Simulation summary

[transition-state theory on r²SCAN+rVV10] hydrogenated amorphous silicon nitride (SiN:H) with 20% H (modelled as Si44N62H26), reaction Si-H + CH3OH → Si-OCH3 + H2 of one molecule with one Si-H bond, at one 1.47 Å bond picked for a low transition state, with the attacked Si bonded to 1 H and 3 N, and the leaving H to 1 Si (remark: not checked against measurements; the glass is a bond-switching model; no tunnelling or back reaction): decadic logarithm of the kinetic prefactor in s⁻¹ with the zero-point vibrational term at 25 °C = 14.2, decadic logarithm of the rate coefficient in s⁻¹ for a molecule in the site neighbouring the bond at 400 °C = -1.4, log₁₀ of the pseudo-first-order rate constant per bond in s⁻¹, in equilibrium with gas at 1 bar and 400 °C = -2.5, decadic logarithm of the kinetic prefactor in s⁻¹ with the zero-point vibrational term at 400 °C = 12.9, decadic logarithm of the rate coefficient in s⁻¹ for a molecule in the site neighbouring the bond at 900 °C = 4.4, log₁₀ of the pseudo-first-order rate constant per bond in s⁻¹, in equilibrium with gas at 1 bar and 900 °C = 0.8